DFT results

compound, case, method, remark, molecular adsorption energy (negative if bound) [eV]
"SiOCH model surface of methylated a-SiO2 (2.8 Si-CH3/nm², 1.4 OH/nm²)", "benzotriazole adsorbed, 1.45 nm² supercell", optB88-vdW//r2SCAN+rVV10, not checked against measurements; one patch of a glass that a learned potential made; the slab may have a lower form, -1.05
bare TiN(100), "(benzene)(1,3-cyclohexadiene)ruthenium adsorbed on a full inhibitor layer of bis(dimethylamino)dimethylsilane (bound by SiMe2(NMe2)2 → SiC4H12N* + C2H6N*; 1.1 per nm²), 1.78 nm² cell", rev-vdW-DF2//r2SCAN+rVV10, not checked against measurements; its electronic state is in doubt, -0.62
a-Si3N4 with 4.3 NH2/nm² and 4.3 NH/nm², "HfCl4 adsorbed on a full inhibitor layer of benzoic acid (bound by PhCOOH + NH2* → C7H5O2* + NH3; 4.3 per nm²), 1.16 nm² supercell", r2SCAN+rVV10, not checked against measurements; one patch of a glass that a learned potential made; the slab has a lower form, -0.41
bare Mo(110) surface, "tricarbonyl(cycloheptatriene)molybdenum adsorbed on a full inhibitor layer of (dimethylamino)trimethylsilane (bound by SiMe3(NMe2) → SiC5H14N* + ½ H2; 2.0 per nm²), 1.54 nm² supercell", optB88-vdW//r2SCAN+rVV10, not checked against measurements; it binds more strongly between the inhibitors, -0.74
a-HfO2 slab with 6.7 surface OH per nm², "WF6 adsorbed, 1.19 nm² supercell", HSE06-D3(BJ)//r2SCAN+rVV10, not checked against measurements; includes a rearrangement of the surface; one patch of a glass that a learned potential made, -2.37
bare Ru(0001), "TaCl5 adsorbed on a full inhibitor layer of aniline (bound by aniline → C6H6N* + ½ H2; 1.9 per nm²), 1.57 nm² cell", rev-vdW-DF2//r2SCAN+rVV10, "not checked against measurements; the inhibitors move aside, over an unknown barrier", -2.21
bare W(110) surface, "bis(tert-butylimido)bis(dimethylamido)molybdenum adsorbed on a full inhibitor layer of 3-hexyne (bound by hexyne → C6H9* + ½ H2; 3.4 per nm²), 1.48 nm² supercell", rev-vdW-DF2//r2SCAN+rVV10, not checked against measurements; its electronic state is in doubt, -0.72
a-Al2O3 slab with 7.2 surface OH per nm², "bis(tert-butylimido)bis(dimethylamido)molybdenum adsorbed on a full inhibitor layer of aniline (bound by aniline + OH* → C6H6N* + H2O; 4.5 per nm²), 1.11 nm² supercell", HSE06-D3(BJ)//r2SCAN+rVV10, not checked against measurements; crowded by its periodic images; one patch of a glass that a learned potential made; the slab has a lower form, -0.88
"amorphous TiO2 with 4.1 OH per square nanometre, following O-H* + MoO2Cl2 → O-MoO2Cl* + HCl", "H2 adsorbed, 1.46 nm² supercell", optB88-vdW//r2SCAN+rVV10, not checked against measurements; one patch of a glass that a learned potential made; the precursor's own reaction is doubtful, -0.06
AlN(0001) with three NH2 and one NH3 per four surface Al atoms, "acetic acid adsorbed, 1.00 nm² supercell", rev-vdW-DF2//r2SCAN+rVV10, not checked against measurements; the polar slab has an unscreened field, -0.54
bare Cu(111) surface, "MoO2Cl2 adsorbed, 0.88 nm² supercell", rev-vdW-DF2//r2SCAN+rVV10, this method missed its lab check on desorption, -0.88
bare Pt(111) surface, "Mo(CO)6 adsorbed, 1.07 nm² supercell", rev-vdW-DF2//r2SCAN+rVV10, "this method missed its lab check on desorption; a lower, reacted state exists; its electronic state is in doubt", -2.25